DFT results

When TaSi4C5 in P3m1 is calculated with SCAN, the DOS within ~0.2 eV of E_F is 0.262 states/eV per atom.

We ran hybrid DFT (HSE06) on BaIn2H2 in P-3m1 and found that its elastic constant C33 is 43.74 GPa, its elastic constant C44 is 30.25 GPa, its Poisson's ratio (Voigt–Reuss–Hill average) is 0.165, its polycrystalline longitudinal elastic wave velocity v_l is 3.638 km s⁻¹, its polycrystalline shear wave velocity is 2.305 km s⁻¹ and its Debye temperature Θ_D from the average sound velocity is 272.4 K.

When Cr3N in P6_322 (ε_biax = -3% in the (0001) plane) is calculated with DFT-PBEsol, the atomic volume is 9.6 Å^3/atom.

When Mg6Rh2Pd in P-3m1 is calculated with MACE-MPA-0 (machine-learned potential), the bulk modulus B is 73 GPa.

When Ti2PtPdSi2 in Pmn2_1 is calculated with DFT (r2SCAN), the atomic volume is 14.7 Å^3/atom.

When Cs2PtF6 in Fm-3m is calculated with DFT-PBEsol, the lowest ω_opt(Γ) (< 0 if imaginary) is 58.90 cm-1.

When Zn2C3 in C2/m is calculated with r2SCAN+SOC, the direction-averaged hole mass m_h (harmonic mean) is 0.509 m_e.

When SrZn4 in I4/mmm is calculated with DFT-PBEsol, the ρλ product along [001] is 12.42 10⁻¹⁶ Ω m².

We ran DFT (r2SCAN) on Bi2SiO5 in Cmc21 (+2.4% shear strain between [001] and [010]) and found that its calculated band-gap energy is 3.30 eV.

When ZrMo2O8 in Pmn21 (-1.6% biaxial strain in the (001) plane) is calculated with B1WC, the calculated smallest direct gap is 4.671 eV.

We ran DFT (LDA) on MnFe3Au2C2 in Pm and found that its DOS within ~0.4 eV of E_F is 0.724 states/eV per atom, its spin polarization ratio near the Fermi energy is -52.95 % and its max. atomic spin moment m_s is 2.369 μB.

When CuIn3N2S2 in P-4m2 is calculated with MACE-MPA-0 (machine-learned potential) (remark: without LO-TO splitting), the highest optical phonon frequency at Γ is 473 cm-1.

When Ba2ScO3 in Immm (uniaxially strained by +0.75% along [001]) is calculated with DFT-PBEsol, the calculated band-gap energy is 0.00 eV.

When ZnGa2SiAs4 in I-42m (ε_biax = +2% in the (100) plane) is calculated with hybrid DFT (HSE06), the lowest ω_opt(Γ) (< 0 if imaginary) is 82.18 cm-1.

When BeCdSe2 in P-4m2 (+1% biaxial strain in the (001) plane) is calculated with DFT (r2SCAN), the a-axis lattice constant is 3.955 Å, the cell parameter along the c axis is 5.815 Å, the density ρ is 5.101 g/cm^3, the nearest-neighbor distance averaged over all atoms is 2.382 Å, the shortest bond length from Cd to its first coordination sphere is 2.629 Å and the maximum first-shell Cd–neighbour separation r_max is 2.629 Å.

We ran hybrid DFT (HSE06) on Y2ZnIn in Fm-3m (remark: without LO-TO splitting) and found that its highest optical phonon frequency at Γ is 153 cm-1.

We ran DFT-PBEsol on ordered Cs1.5Rb0.5Te in P-4m2 and found that its elastic constant C13 is 8.13 GPa, its elastic constant C33 is 18.55 GPa, its elastic constant C44 is 4.12 GPa, its Poisson's ratio (Voigt–Reuss–Hill average) is 0.328, its polycrystalline longitudinal elastic wave velocity v_l is 2.185 km s⁻¹ and its polycrystalline shear wave velocity is 1.105 km s⁻¹.

When CuAgB2S4 in I-4 (ε_biax = -1.2% in the (100) plane) is calculated with PET-OMat-S+D3(BJ) (machine-learned potential), the strain energy is 1.860 meV per atom and the average in-plane stress (σ_xx + σ_yy)/2 (tensile > 0) is -1.731 GPa.

We ran DFT (r2SCAN) on RbK2H2F in I4/mmm (ε_biax = +1.5% in the (001) plane) and found that its lowest ω_opt(Γ) (< 0 if imaginary) is 59.32 cm-1, its mean electronic dielectric constant ε_∞ is 2.376, its directionally averaged long-wavelength refractive index is 1.542 and its refractive index difference n_e − n_o is 0.001.

We ran DFT-PBEsol on chalcopyrite ZnGeAs2 (ε_biax = +3.6% in the (110) plane) and found that its strain energy is 24.55 meV per atom and its average in-plane stress (σ_xx + σ_yy)/2 (tensile > 0) is 4.662 GPa.

We ran DFT (r2SCAN) on Fe2GaV in Fm-3m ((001) plane strained biaxially by -2.25%, remaining dimensions unchanged) (remark: doubtful) and found that its strain energy is 22.12 meV per atom.

We ran PET-OMat-S (machine-learned potential) on ZnGe2 in Fm-3m and found that its atomic volume is 19.8 Å^3/atom.

When Cd2Zn3Se4Te in Imm2 (constrained to the Mg2Zn3Se4Te lattice) is calculated with HSEsol+SOC, the calculated band-gap energy is 1.35 eV.

When SiGeO4 in Cc (+0.8% biaxial strain in the (001) plane) is calculated with HSE06+BSE, the binding energy E_b of the lowest-energy direct exciton is 1.390 eV and the n at 589 nm including e–h interaction is 1.613.

When TaF4 in I4/mmm (ε_biax = -1% in the (001) plane) is calculated with r2SCAN+rVV10+SOC, the DOS within ~0.2 eV of E_F is 0.413 states/eV per atom, the strain energy is 2.922 meV per atom and the average in-plane stress (σ_xx + σ_yy)/2 (tensile > 0) is -3.748 GPa.

We ran PBEsol+DMFT on RhPt2Zn in C2/m and found that its largest screened d-shell local moment in the paramagnetic phase is 0.114 μB, its largest equal-time local magnetic moment of any d shell is 1.240 μB and its quasiparticle mass enhancement is 1.097.

We ran DFT (r2SCAN) on Ta5V3W2Ru2 in I4mm and found that its formation enthalpy is -0.21 eV atom⁻¹.

We ran hybrid DFT (HSE06) on ordered Hf0.5Zr0.5O2 in Pmn2_1 (uniaxially strained by +3% along [100]) and found that its calculated band-gap energy is 4.97 eV.

We ran DFT-PBEsol on Ba2CuZn in R3m (pressurized to 1.5 GPa) (remark: without LO-TO splitting) and found that its highest optical phonon frequency at Γ is 167 cm-1.

When 2H-NbSe2 in P63/mmc (+1.5% biaxial strain in the (0001) plane) is calculated with r2SCAN+D3(BJ), the ε_zz (z normal to the (0001) plane) is -0.776 %.

When LaTi2SnC in P4/mmm is calculated with SCAN+rVV10 (remark: doubtful: the cells may be in different spin or electronic states, so their differences needn't come from the stated change), the DOS within ~0.2 eV of E_F is 0.680 states/eV per atom.

When LiAgGa2Te4 in I-4 (+1.2% uniaxial strain along [110]) is calculated with vdW-DF3-opt1, the calculated smallest direct gap is 0.967 eV.